compound & symmetry & theory & ρλ along the worst axis [×10⁻¹⁶ Ω m²] & charge-current spin polarization P$_j$ [%] \\
\hline
Mg$_2$MnAl$_3$S$_8$ & R-3m, no. 166 & DFT (r2SCAN) & 152 & 100 \\